Formula	Symmetry	Theory	Volume [Å³ per atom]
cubic Laves phase Pd<sub>2</sub>Ca	-	MACE-MPA-0 (machine-learned potential)	19
InCdAlO<sub>4</sub>	R3m	DFT-PBEsol	12